DFT results

DFT (r2SCAN) gives CaIr3Si2 (Imma) a 44 component of the elastic stiffness tensor in Voigt notation of 115 GPa, a 55 component of the elastic stiffness tensor in Voigt notation of 88.1 GPa and a 66 component of the elastic stiffness tensor in Voigt notation of 90.7 GPa. DFT (r2SCAN) predicts that BaNiN (Pnma) has a magnetic moment per atom of 0.00 μB/atom.